Computed values

When CdIn2N8P2Zn3 in P1, No. 1 is calculated with PBEsol+D3(BJ) (remark: doubtful: it includes the strain energy of another functional's geometry), the formation energy is -0.36 eV/atom.
When NbTe4W in P2/m, No. 10 is calculated with BEEF-vdW, the formation energy is -0.12 eV/atom.
When ScAlF6 in Fm-3m is calculated with r²SCAN+D3(BJ), the formation energy is -4.07 eV/atom.
We ran DFT-LDA on GePd2Si in Pmc2_1, No. 26 and found that its formation energy is -0.56 eV/atom.